{"compound": "F⁻-mediated Si–N bond scission in aqueous solution at a Si(OH)-NH vertex of the Si4(NH)6 cage (silicon nitride cluster model, H on the other vertices)", "system": "3 additional explicit water molecules, 1 M etchant, associative mechanism", "method": "r2SCAN-D4/SMD//B3LYP-D4", "remark": "this method missed its lab check", "Gibbs energy of the reactant complex relative to the separated reactants (25 °C) [kJ/mol]": 6.7, "Gibbs energy of the first transition state relative to the separated reactants (Si-F forms, 25 °C) [kJ/mol]": 42.1, "Gibbs energy of the first intermediate relative to the separated reactants (adduct, 25 °C) [kJ/mol]": 26.2, "Gibbs energy of the second transition state relative to the separated reactants (H transfer, 25 °C) [kJ/mol]": 35.8, "Gibbs energy of the second intermediate relative to the separated reactants (adduct, 25 °C) [kJ/mol]": 31.9, "Gibbs energy of the third transition state relative to the separated reactants (Si-N breaks, 25 °C) [kJ/mol]": 35.2}
{"compound": "rupture of the Si–O bond of Si(OSiH3)2(OH)-OSiH3 (a molecular model of SiO2) by F⁻-assisted water attack in aqueous medium", "system": "3 additional explicit water molecules, 1 M etchant, associative mechanism", "method": "r2SCAN-D4/SMD//B3LYP-D4", "remark": "this method missed its lab check", "Gibbs energy of the reactant complex relative to the separated reactants (25 °C) [kJ/mol]": 13.7, "Gibbs energy of the first transition state relative to the separated reactants (Si-O forms, 25 °C) [kJ/mol]": 51.1, "Gibbs energy of the first intermediate relative to the separated reactants (adduct, 25 °C) [kJ/mol]": 45.2, "Gibbs energy of the second transition state relative to the separated reactants (2 H transfers, 25 °C) [kJ/mol]": 54.6, "Gibbs energy of the second intermediate relative to the separated reactants (adduct, 25 °C) [kJ/mol]": 50.8, "Gibbs energy of the third intermediate relative to the separated reactants (adduct, 25 °C) [kJ/mol]": 56.6}
{"compound": "Si-C bond oxidation by H2SO5(aq) (low-k organosilicate, cluster model Si(OH)3-CH3)", "system": "3 additional explicit water molecules, 1 M preassociated etchant, stepwise oxidation", "method": "ωB97M-V/SMD//B3LYP-D4", "remark": "this method missed its lab check", "Gibbs energy of the reactant complex relative to the separated reactants (25 °C) [kJ/mol]": 12.5, "Gibbs energy of the first transition state relative to the separated reactants (Si-O forms and 2 H transfers, 25 °C) [kJ/mol]": 73.9, "Gibbs energy of the intermediate relative to the separated reactants (adduct, 25 °C) [kJ/mol]": 59.6, "Gibbs energy of the product complex relative to the separated reactants (25 °C) [kJ/mol]": -331.1}
{"compound": "aqueous cleavage of the Si-H bond of Si(SiH3)3-H (a cluster model of silicon) by HF with H3O⁺", "system": "3 extra explicit H2O, [preassociated etchant] = 1 M, direct route, no adduct", "method": "LC-ωPBE-D3(BJ)/SMD//B3LYP-D4", "remark": "this method missed its lab check", "Gibbs energy of the reactant complex relative to the separated reactants (25 °C) [kJ/mol]": 31.5, "Gibbs energy of the transition state relative to the separated reactants (Si-F forms, Si-H breaks and 3 H transfers, 25 °C) [kJ/mol]": 117.4, "Gibbs energy of the product complex relative to the separated reactants (25 °C) [kJ/mol]": -12.3}
{"compound": "Zr–O bond cleavage in Zr(OH)3-OZr(OH)3 (ZrO2 cluster model) by HF2⁻ and NH4⁺ in aqueous solution", "system": "3 additional explicit water molecules, 1 M preassociated etchant, incoming ligand binds to the metal first", "method": "ωB97M-V/SMD//B3LYP-D4", "remark": "this method missed its lab check; includes the metal's uptake of water; the metal may hold too few waters; forms with a further bridge, which can be much lower, were left out", "Gibbs energy of the reactant complex relative to the separated reactants (25 °C) [kJ/mol]": -46.1, "Gibbs energy of the first transition state relative to the separated reactants (Zr-F forms, 25 °C) [kJ/mol]": -33.4, "Gibbs energy of the first intermediate relative to the separated reactants (with the bond whole and a new group other than water on the metal, 25 °C) [kJ/mol]": -102.0, "Gibbs energy of the second transition state relative to the separated reactants (2 H transfers, 25 °C) [kJ/mol]": -54.3, "Gibbs energy of the second intermediate relative to the separated reactants (with the bond whole and a new group other than water on the metal, 25 °C) [kJ/mol]": -89.8, "Gibbs energy of the third intermediate relative to the separated reactants (with the bond whole and a new group other than water on the metal, 25 °C) [kJ/mol]": -154.5}
{"compound": "the aqueous cleavage of the W-O bond of WO2(OH)-OWO2OH (a cluster model of WO3) by OH⁻", "system": "6 further explicit waters, etchant at 1 mol/L, hydrolysis", "method": "LC-ωPBE-D3(BJ)/SMD//B3LYP-D4", "remark": "this method missed its lab check; includes the metal's uptake of water; the metal may hold too few waters; forms with a further bridge, which can be much lower, were left out", "Gibbs energy of the reactant complex relative to the separated reactants (25 °C) [kJ/mol]": -101.8, "Gibbs energy of the transition state relative to the separated reactants (W-O breaks, 25 °C) [kJ/mol]": -84.6, "Gibbs energy of the product complex relative to the separated reactants (25 °C) [kJ/mol]": -91.5}
{"compound": "cleavage of the Si–N bond by H3PO4 in water for the Si(NH2)3-N(CH3)2 cluster model of SiCN", "system": "3 additional explicit water molecules, 1 M etchant, associative mechanism", "method": "PBE0-D3(BJ)/SMD//B3LYP-D4", "remark": "this method missed its lab check", "Gibbs energy of the reactant complex relative to the separated reactants (25 °C) [kJ/mol]": -46.5, "Gibbs energy of the first transition state relative to the separated reactants (Si-O forms and H transfer, 25 °C) [kJ/mol]": -7.8, "Gibbs energy of the intermediate relative to the separated reactants (adduct, 25 °C) [kJ/mol]": -97.5, "Gibbs energy of the second transition state relative to the separated reactants (Si-N breaks, 25 °C) [kJ/mol]": -50.7, "Gibbs energy of the product complex relative to the separated reactants (25 °C) [kJ/mol]": -114.4}
{"compound": "Si-N bond-breaking step for H-rich SiN_x:H or polysilazane (cluster model SiH3-NHSiH3) reacting with HF in water", "system": "3 additional explicit water molecules, 1 M etchant, associative mechanism", "method": "ωB97M-V/C-PCM//B3LYP-D4", "remark": "this method missed its lab check", "Gibbs energy of the reactant complex relative to the separated reactants (25 °C) [kJ/mol]": 33.8, "Gibbs energy of the first transition state relative to the separated reactants (Si-F forms, 25 °C) [kJ/mol]": 65.6, "Gibbs energy of the intermediate relative to the separated reactants (adduct, 25 °C) [kJ/mol]": -18.2, "Gibbs energy of the second transition state relative to the separated reactants (Si-N breaks, 25 °C) [kJ/mol]": -3.9, "Gibbs energy of the product complex relative to the separated reactants (25 °C) [kJ/mol]": -14.8}
{"compound": "Si–Cl bond cleavage in SiCl2(OH)-Cl by HF in aqueous solution", "system": "3 additional explicit water molecules, 1 M etchant, associative mechanism", "method": "ωB97M-V/SMD//B3LYP-D4", "remark": "this method missed its lab check", "Gibbs energy of the reactant complex relative to the separated reactants (25 °C) [kJ/mol]": 16.5, "Gibbs energy of the first transition state relative to the separated reactants (Si-F forms and 2 H transfers, 25 °C) [kJ/mol]": 45.2, "Gibbs energy of the intermediate relative to the separated reactants (adduct, 25 °C) [kJ/mol]": -0.7, "Gibbs energy of the second transition state relative to the separated reactants (Si-Cl breaks, 25 °C) [kJ/mol]": 4.9, "Gibbs energy of the product complex relative to the separated reactants (25 °C) [kJ/mol]": -27.0}
{"compound": "the aqueous cleavage of the Ge-O bond of Ge(GeH3)3-OH (a cluster model of germanium) by F⁻", "system": "3 further explicit waters, etchant at 1 mol/L, associative path", "method": "LC-ωPBE-D3(BJ)/SMD//B3LYP-D4", "remark": "this method missed its lab check", "Gibbs energy of the reactant complex relative to the separated reactants (25 °C) [kJ/mol]": 29.9, "Gibbs energy of the intermediate relative to the separated reactants (adduct, 25 °C) [kJ/mol]": 48.9, "Gibbs energy of the second transition state relative to the separated reactants (Ge-O breaks and H transfer, 25 °C) [kJ/mol]": 79.9, "Gibbs energy of the product complex relative to the separated reactants (25 °C) [kJ/mol]": 62.3}
{"compound": "aqueous cleavage of the Si-O bond of SiF3-OSO2OH (a cluster model of SiO2 in sulfuric acid) by HF2⁻", "system": "3 additional explicit water molecules, 1 M etchant, associative mechanism", "method": "ωB97M-V/C-PCM//B3LYP-D4", "remark": "this method missed its lab check", "Gibbs energy of the reactant complex relative to the separated reactants (25 °C) [kJ/mol]": -61.9, "Gibbs energy of the first intermediate relative to the separated reactants (adduct, 25 °C) [kJ/mol]": -94.8, "Gibbs energy of the second transition state relative to the separated reactants (Si-O forms, 25 °C) [kJ/mol]": -74.9, "Gibbs energy of the second intermediate relative to the separated reactants (adduct, 25 °C) [kJ/mol]": -90.3, "Gibbs energy of the third transition state relative to the separated reactants (Si-O breaks and 2 H transfers, 25 °C) [kJ/mol]": -82.6, "Gibbs energy of the product complex relative to the separated reactants (25 °C) [kJ/mol]": -124.1}
{"compound": "the aqueous cleavage of the Si-O bond of SiH3-OSiH3 (a cluster model of hydrogen silsesquioxane) by HF", "system": "3 further explicit waters, etchant at 1 mol/L, associative path", "method": "ωB97M-V/C-PCM//B3LYP-D4", "remark": "this method missed its lab check", "Gibbs energy of the reactant complex relative to the separated reactants (25 °C) [kJ/mol]": 33.4, "Gibbs energy of the first intermediate relative to the separated reactants (adduct, 25 °C) [kJ/mol]": 62.7, "Gibbs energy of the second intermediate relative to the separated reactants (adduct, 25 °C) [kJ/mol]": 23.2, "Gibbs energy of the product complex relative to the separated reactants (25 °C) [kJ/mol]": 20.2}
{"compound": "aqueous oxidation of the Si-Sb bond of SiH2(OH)-SbH2 (a cluster model of antimony-doped silicon) by peracetic acid", "system": "3 more waters included explicitly, 1 mol dm⁻³ etchant, oxidation proceeds stepwise", "method": "ωB97M-V/SMD//B3LYP-D4", "remark": "this method missed its lab check", "Gibbs energy of the reactant complex relative to the separated reactants (25 °C) [kJ/mol]": 19.5, "Gibbs energy of the first transition state relative to the separated reactants (Sb-O forms and O-O breaks, 25 °C) [kJ/mol]": 91.1, "Gibbs energy of the first intermediate relative to the separated reactants (with the bond whole after the oxidant has split, 25 °C) [kJ/mol]": -233.8, "Gibbs energy of the second intermediate relative to the separated reactants (with the bond whole after the oxidant has split, 25 °C) [kJ/mol]": -226.3, "Gibbs energy of the third transition state relative to the separated reactants (Si-O forms and Si-Sb breaks, 25 °C) [kJ/mol]": -179.6, "Gibbs energy of the product complex relative to the separated reactants (25 °C) [kJ/mol]": -409.8}
{"compound": "the aqueous cleavage of the Si-C bond of Si(CH2SiH3)(OH)2-CH2SiH3 (a cluster model of SiC or SiCO) by water", "system": "3 further explicit waters, in pure water, direct path with no adduct", "method": "LC-ωPBE-D3(BJ)/SMD//B3LYP-D4", "remark": "this method missed its lab check", "Gibbs energy of the reactant complex relative to the separated reactants (25 °C) [kJ/mol]": 9.2, "Gibbs energy of the transition state relative to the separated reactants (Si-O forms, Si-C breaks and 4 H transfers, 25 °C) [kJ/mol]": 199.6, "Gibbs energy of the product complex relative to the separated reactants (25 °C) [kJ/mol]": -63.3}
{"compound": "Si-Si bond scission (Si cluster model: Si(SiH3)F2-SiH3, etchant: HF + H3O⁺, solvent: water)", "system": "associative route in 1 M pre-associated etchant with 3 extra explicit solvent waters", "method": "DLPNO-CCSD(T)/CBS//B3LYP-D4 plus ωB97M-V/SMD solvation", "remark": "this method missed its lab check", "Gibbs energy of the reactant complex relative to the separated reactants (25 °C) [kJ/mol]": 33.4, "Gibbs energy of the first transition state relative to the separated reactants (Si-F forms and H transfer, 25 °C) [kJ/mol]": 52.9, "Gibbs energy of the intermediate relative to the separated reactants (adduct, 25 °C) [kJ/mol]": 50.8, "Gibbs energy of the second transition state relative to the separated reactants (Si-Si breaks and H transfer, 25 °C) [kJ/mol]": 119.3, "Gibbs energy of the product complex relative to the separated reactants (25 °C) [kJ/mol]": -98.8}
{"compound": "F⁻-induced scission of the Ti–O bond of Ti(OH)3-OSi(OH)3 (a model cluster for Ti silicate) in water", "system": "extra explicit waters: 3, etchant: 1 M, path: new group binds to the metal first", "method": "LC-ωPBE-D3(BJ)/SMD//B3LYP-D4", "remark": "this method missed its lab check; includes the metal's uptake of water; the metal may hold too few waters; forms with a further bridge, which can be much lower, were left out", "Gibbs energy of the reactant complex relative to the separated reactants (25 °C) [kJ/mol]": 2.6, "Gibbs energy of the first transition state relative to the separated reactants (Ti-F forms, 25 °C) [kJ/mol]": 19.5, "Gibbs energy of the first intermediate relative to the separated reactants (with the bond whole and a new group other than water on the metal, 25 °C) [kJ/mol]": -22.5, "Gibbs energy of the second transition state relative to the separated reactants (2 H transfers, 25 °C) [kJ/mol]": 22.1, "Gibbs energy of the second intermediate relative to the separated reactants (with the bond whole and a new group other than water on the metal, 25 °C) [kJ/mol]": 7.5, "Gibbs energy of the third transition state relative to the separated reactants (Ti-O breaks, 25 °C) [kJ/mol]": 14.1}
{"compound": "aqueous SiF3-CH(SiH3)2 + HF2⁻ reaction (Si-C bond broken, SiC or SiCO cluster model)", "system": "3 additional explicit water molecules, 1 M etchant, associative mechanism", "method": "r2SCAN-D4/SMD//B3LYP-D4", "remark": "this method missed its lab check", "Gibbs energy of the reactant complex relative to the separated reactants (25 °C) [kJ/mol]": 20.8, "Gibbs energy of the first transition state relative to the separated reactants (Si-F forms, 25 °C) [kJ/mol]": 27.7, "Gibbs energy of the first intermediate relative to the separated reactants (adduct, 25 °C) [kJ/mol]": -12.6, "Gibbs energy of the second transition state relative to the separated reactants (Si-F forms and H transfer, 25 °C) [kJ/mol]": 9.4, "Gibbs energy of the second intermediate relative to the separated reactants (adduct, 25 °C) [kJ/mol]": 1.2, "Gibbs energy of the third transition state relative to the separated reactants (Si-C breaks and 3 H transfers, 25 °C) [kJ/mol]": 77.9}
{"compound": "wet-etch step in which aqueous HF2⁻ breaks the Zr-O bond of the ZrO2 cluster model ZrF3-OZr(OH)3", "system": "extra explicit waters: 3, etchant: 1 M, path: new group binds to the metal first", "method": "PBE0-D3(BJ)/SMD//B3LYP-D4", "remark": "this method missed its lab check; includes the metal's uptake of water; the metal may hold too few waters; forms with a further bridge, which can be much lower, were left out", "Gibbs energy of the reactant complex relative to the separated reactants (25 °C) [kJ/mol]": -63.8, "Gibbs energy of the first transition state relative to the separated reactants (Zr-F forms and H transfer, 25 °C) [kJ/mol]": -45.3, "Gibbs energy of the first intermediate relative to the separated reactants (with the bond whole and a new group other than water on the metal, 25 °C) [kJ/mol]": -108.4, "Gibbs energy of the second transition state relative to the separated reactants (Zr-F forms and H transfer, 25 °C) [kJ/mol]": -71.3, "Gibbs energy of the second intermediate relative to the separated reactants (with the bond whole and a new group other than water on the metal, 25 °C) [kJ/mol]": -133.5, "Gibbs energy of the third transition state relative to the separated reactants (2 H transfers, 25 °C) [kJ/mol]": -103.2}
{"compound": "the aqueous cleavage of the Ge-Ge bond of GeH(OH)2-GeH3 (a cluster model of germanium) by HF2⁻", "system": "3 further explicit waters, etchant at 1 mol/L, associative path", "method": "ωB97M-V/C-PCM//B3LYP-D4", "remark": "this method missed its lab check", "Gibbs energy of the reactant complex relative to the separated reactants (25 °C) [kJ/mol]": 17.1, "Gibbs energy of the first transition state relative to the separated reactants (Ge-F forms, 25 °C) [kJ/mol]": 46.8, "Gibbs energy of the first intermediate relative to the separated reactants (adduct, 25 °C) [kJ/mol]": 32.3, "Gibbs energy of the second transition state relative to the separated reactants (Ge-Ge breaks, 25 °C) [kJ/mol]": 110.5, "Gibbs energy of the second intermediate relative to the separated reactants (with the bond broken and a new group on the center, 25 °C) [kJ/mol]": 108.4, "Gibbs energy of the third transition state relative to the separated reactants (2 H transfers, 25 °C) [kJ/mol]": 112.8}
{"compound": "neutral aqueous hydrolysis of SiF3–OSiF3 (a cluster mimicking SiO2) at the Si–O bond", "system": "associative mechanism, in pure water, 3 extra water molecules treated explicitly", "method": "LC-ωPBE-D3(BJ)/SMD//B3LYP-D4", "remark": "this method missed its lab check", "Gibbs energy of the reactant complex relative to the separated reactants (25 °C) [kJ/mol]": 21.0, "Gibbs energy of the first transition state relative to the separated reactants (Si-O forms, 25 °C) [kJ/mol]": 23.9, "Gibbs energy of the first intermediate relative to the separated reactants (adduct, 25 °C) [kJ/mol]": -10.8, "Gibbs energy of the second intermediate relative to the separated reactants (adduct, 25 °C) [kJ/mol]": -11.2, "Gibbs energy of the third transition state relative to the separated reactants (Si-O breaks and H transfer, 25 °C) [kJ/mol]": 15.1, "Gibbs energy of the product complex relative to the separated reactants (25 °C) [kJ/mol]": -3.1}
{"compound": "HF-induced Si–O bond scission in Si(CH3)2(OH)–OSiH3 (low-k OSG cluster model) in water", "system": "3 additional explicit water molecules, 1 M etchant, associative mechanism", "method": "PBE0-D3(BJ)/SMD//B3LYP-D4", "remark": "this method missed its lab check", "Gibbs energy of the reactant complex relative to the separated reactants (25 °C) [kJ/mol]": 19.8, "Gibbs energy of the first transition state relative to the separated reactants (Si-F forms and 3 H transfers, 25 °C) [kJ/mol]": 84.2, "Gibbs energy of the first intermediate relative to the separated reactants (adduct, 25 °C) [kJ/mol]": 77.7, "Gibbs energy of the second intermediate relative to the separated reactants (adduct, 25 °C) [kJ/mol]": 78.0, "Gibbs energy of the product complex relative to the separated reactants (25 °C) [kJ/mol]": 10.3}
{"compound": "water attack on SiH(OH)2–OSiH3 (molecular model of hydridosilsesquioxane) in the aqueous phase with cleavage of the Si–O bond", "system": "associative mechanism, in pure water, 3 extra water molecules treated explicitly", "method": "ωB97M-V/SMD//B3LYP-D4", "remark": "this method missed its lab check", "Gibbs energy of the reactant complex relative to the separated reactants (25 °C) [kJ/mol]": 12.5, "Gibbs energy of the intermediate relative to the separated reactants (adduct, 25 °C) [kJ/mol]": 82.9, "Gibbs energy of the product complex relative to the separated reactants (25 °C) [kJ/mol]": 22.8}
{"compound": "breaking of the Si–C bond in Si(CH2SiH3)2(OH)-CH2SiH3 (model cluster for SiC or SiCO) by aqueous HF", "system": "dissociative route in 1 M etchant with 3 extra explicit solvent waters", "method": "r2SCAN-D4/SMD//B3LYP-D4", "remark": "this method missed its lab check", "Gibbs energy of the reactant complex relative to the separated reactants (25 °C) [kJ/mol]": 15.8, "Gibbs energy of the first transition state relative to the separated reactants (H transfer, 25 °C) [kJ/mol]": 134.6, "Gibbs energy of the first intermediate relative to the separated reactants (with the bond whole, 25 °C) [kJ/mol]": 130.7, "Gibbs energy of the second intermediate relative to the separated reactants (with the bond broken and nothing in its place, 25 °C) [kJ/mol]": 107.0, "Gibbs energy of the product complex relative to the separated reactants (25 °C) [kJ/mol]": -89.1}
{"compound": "aqueous cleavage of the Si-H bond of Si(SiH3)(PH2)(OH)-H (a cluster model of silicon with phosphorus) by HF2⁻", "system": "3 additional explicit water molecules, 1 M etchant, associative mechanism", "method": "LC-ωPBE-D3(BJ)/SMD//B3LYP-D4", "remark": "this method missed its lab check", "Gibbs energy of the reactant complex relative to the separated reactants (25 °C) [kJ/mol]": 26.3, "Gibbs energy of the first transition state relative to the separated reactants (Si-F forms, 25 °C) [kJ/mol]": 58.5, "Gibbs energy of the intermediate relative to the separated reactants (adduct, 25 °C) [kJ/mol]": 37.7, "Gibbs energy of the second transition state relative to the separated reactants (Si-H breaks and H transfer, 25 °C) [kJ/mol]": 65.1, "Gibbs energy of the product complex relative to the separated reactants (25 °C) [kJ/mol]": -70.3}